Simulation summary

PBEsol (partly with r2SCAN force constants) + T-matrix and Boltzmann transport gives a Fe_i center in α-Al2O3 (neutral, 2 unpaired electrons, 1e20 defects/cm³) (remark: the same calculation in r2SCAN missed its lab check; leaves out scattering by the defect's spin or reorientation) a mean defect scattering rate of 2 THz phonons of 6.7 ns⁻¹, a mean defect scattering rate of 3 THz phonons of 300 ns⁻¹, a mean defect scattering rate of 4 THz phonons of 170 ns⁻¹, a mean defect scattering rate of 6 THz phonons of 200 ns⁻¹, a mean defect scattering rate of 8 THz phonons of 160 ns⁻¹ and a mean defect scattering rate of 12 THz phonons of 160 ns⁻¹.
HSE06 (partly with r2SCAN force constants) + T-matrix and Boltzmann transport predicts that a Si_i center in β-Ga2O3 (C2/m, monoclinic) (charge +4, no free-carrier scattering, 1e20 defects/cm³) (remark: the same calculation in r2SCAN missed its lab check on dopants that give free carriers; the defect's scattering is probably a little low; the longest shear waves are probably too slow; rough, as a distortion around the defect is nearly unstable) has a mean defect scattering rate of 1 THz phonons of 240 ns⁻¹.
PBEsol (partly with r2SCAN force constants) + T-matrix and Boltzmann transport gives a P_O center in c-In2O3 (charge +3, P relaxed off the site, like an interstitial beside a vacancy, no free-carrier scattering, 1e20 defects/cm³) (remark: the same calculation in r2SCAN missed its lab check on dopants that give free carriers; the defect's scattering is probably a little low) a mean defect scattering rate of 0.5 THz phonons of 0.68 ns⁻¹, a mean defect scattering rate of 1 THz phonons of 18 ns⁻¹, a mean defect scattering rate of 1.5 THz phonons of 200 ns⁻¹, a mean defect scattering rate of 2 THz phonons of 240 ns⁻¹, a mean defect scattering rate of 3 THz phonons of 170 ns⁻¹ and a mean defect scattering rate of 4 THz phonons of 170 ns⁻¹.
r2SCAN + T-matrix and Boltzmann transport predicts that a Ga_Si center in beta-Si3N4 (neutral, 1 unpaired electron, 1e20 defects/cm³) (remark: this method missed its lab check; leaves out scattering by the defect's spin or reorientation; this method makes the pure crystal's conductivity far too high; sensitive to a small gap between the defect's levels) has a mean defect scattering rate of 2 THz phonons of 1.5 ns⁻¹, a mean defect scattering rate of 3 THz phonons of 24 ns⁻¹, a mean defect scattering rate of 4 THz phonons of 75 ns⁻¹, a mean defect scattering rate of 6 THz phonons of 230 ns⁻¹, a mean defect scattering rate of 8 THz phonons of 180 ns⁻¹ and a mean defect scattering rate of 12 THz phonons of 140 ns⁻¹.
PBEsol (partly with r2SCAN force constants) + T-matrix and Boltzmann transport predicts that an Au_Si center in zinc-blende Ge0.5Si0.5 (ordered model, charge +1, no free-carrier scattering, 1e20 defects/cm³) (remark: the same calculation in r2SCAN missed its lab check on dopants that give free carriers; rough, as its electronic state depends on the k-points; the real, disordered material conducts heat much less well; the force constants are rough) has a mean defect scattering rate of 0.5 THz phonons of 2.4 ns⁻¹, a mean defect scattering rate of 1 THz phonons of 790 ns⁻¹, a mean defect scattering rate of 1.5 THz phonons of 210 ns⁻¹, a mean defect scattering rate of 2 THz phonons of 140 ns⁻¹, a mean defect scattering rate of 3 THz phonons of 110 ns⁻¹ and a mean defect scattering rate of 4 THz phonons of 100 ns⁻¹.
r2SCAN + T-matrix and Boltzmann transport gives a Ta_Ge center in α-Ge (charge +1, Ta relaxed off the site, like an interstitial beside a vacancy, no free-carrier scattering, 1e20 defects/cm³) (remark: this method missed its lab check on dopants that give free carriers) a mean defect scattering rate of 0.5 THz phonons of 0.098 ns⁻¹, a mean defect scattering rate of 1 THz phonons of 2.0 ns⁻¹, a mean defect scattering rate of 1.5 THz phonons of 30 ns⁻¹, a mean defect scattering rate of 2 THz phonons of 87 ns⁻¹, a mean defect scattering rate of 3 THz phonons of 140 ns⁻¹ and a mean defect scattering rate of 4 THz phonons of 180 ns⁻¹.
PBEsol (partly with r2SCAN force constants) + T-matrix and Boltzmann transport predicts that a Ti_In center in ZnInGaO4 (zinc indium gallium oxide) (R3m, rhombohedral) (ordered model, charge +1, no free-carrier scattering, 1e20 defects/cm³) (remark: the same calculation in r2SCAN missed its lab check on dopants that give free carriers; the defect's scattering is probably a little low; the real, disordered material conducts heat much less well) has a mean defect scattering rate of 3 THz phonons of 33 ns⁻¹.
HSE06 (partly with r2SCAN force constants) + T-matrix and Boltzmann transport predicts that a Fe_i center in cubic diamond (C) (charge +2, no free-carrier scattering, 1e20 defects/cm³) (remark: the same calculation in r2SCAN missed its lab check on dopants that give free carriers; from a small supercell, whose images affect the defect strongly) has a mean defect scattering rate of 4 THz phonons of 120 ns⁻¹, a mean defect scattering rate of 6 THz phonons of 170 ns⁻¹, a mean defect scattering rate of 8 THz phonons of 140 ns⁻¹, a mean defect scattering rate of 12 THz phonons of 370 ns⁻¹, a mean defect scattering rate of 16 THz phonons of 190 ns⁻¹ and a mean defect scattering rate of 24 THz phonons of 190 ns⁻¹.
HSE06 (partly with r2SCAN force constants) + T-matrix and Boltzmann transport predicts that a Pt_i center in wurtzite AlN (neutral, 1e20 defects/cm³) (remark: the same calculation in r2SCAN missed its lab check) has a mean defect scattering rate of 2 THz phonons of 27 ns⁻¹, a mean defect scattering rate of 3 THz phonons of 140 ns⁻¹, a mean defect scattering rate of 4 THz phonons of 200 ns⁻¹, a mean defect scattering rate of 6 THz phonons of 160 ns⁻¹, a mean defect scattering rate of 8 THz phonons of 170 ns⁻¹ and a mean defect scattering rate of 12 THz phonons of 200 ns⁻¹.
HSE06 (partly with r2SCAN force constants) + T-matrix and Boltzmann transport predicts that a Mn_In center in zinc-blende InAs (charge -1, 5 unpaired electrons, no free-carrier scattering, 1e20 defects/cm³) (remark: the same calculation in r2SCAN missed its lab check on dopants that give free carriers; the defect's scattering is probably a little low; leaves out scattering by the defect's spin or reorientation; the change in the bonds probably reaches beyond the atoms calculated) has a mean defect scattering rate of 0.5 THz phonons of 0.050 ns⁻¹, a mean defect scattering rate of 1 THz phonons of 1.2 ns⁻¹, a mean defect scattering rate of 1.5 THz phonons of 12 ns⁻¹ and a mean defect scattering rate of 2 THz phonons of 30 ns⁻¹.
PBEsol (partly with r2SCAN force constants) + T-matrix and Boltzmann transport predicts that a Mn_Sn center in rutile SnO2 (neutral, 3 unpaired electrons, 1e20 defects/cm³) (remark: the same calculation in r2SCAN missed its lab check; leaves out scattering by the defect's spin or reorientation) has a mean defect scattering rate of 1.5 THz phonons of 0.47 ns⁻¹, a mean defect scattering rate of 2 THz phonons of 1.8 ns⁻¹, a mean defect scattering rate of 3 THz phonons of 22 ns⁻¹, a mean defect scattering rate of 4 THz phonons of 38 ns⁻¹, a mean defect scattering rate of 6 THz phonons of 53 ns⁻¹ and a mean defect scattering rate of 8 THz phonons of 96 ns⁻¹.
HSE06 (partly with r2SCAN force constants) + T-matrix and Boltzmann transport gives Re on Mg's site in MgO (Fm-3m) (charge +2, 3 unpaired electrons, no free-carrier scattering, 1e20 defects/cm³) (remark: the same calculation in r2SCAN missed its lab check on dopants that give free carriers; the defect's scattering is probably a little low; leaves out scattering by the defect's spin or reorientation) a mean defect scattering rate of 2 THz phonons of 5.4 ns⁻¹, a mean defect scattering rate of 3 THz phonons of 54 ns⁻¹, a mean defect scattering rate of 4 THz phonons of 360 ns⁻¹, a mean defect scattering rate of 6 THz phonons of 140 ns⁻¹, a mean defect scattering rate of 8 THz phonons of 84 ns⁻¹ and a mean defect scattering rate of 12 THz phonons of 180 ns⁻¹.
HSE06 (partly with r2SCAN force constants) + T-matrix and Boltzmann transport predicts that interstitial C in zinc-blende BP (F-43m) (neutral, 1e20 defects/cm³) (remark: the same calculation in r2SCAN missed its lab check; from a small supercell, whose images affect the defect strongly) has a mean defect scattering rate of 1.5 THz phonons of 0.76 ns⁻¹, a mean defect scattering rate of 2 THz phonons of 2.9 ns⁻¹, a mean defect scattering rate of 3 THz phonons of 29 ns⁻¹, a mean defect scattering rate of 4 THz phonons of 230 ns⁻¹, a mean defect scattering rate of 6 THz phonons of 190 ns⁻¹ and a mean defect scattering rate of 8 THz phonons of 130 ns⁻¹.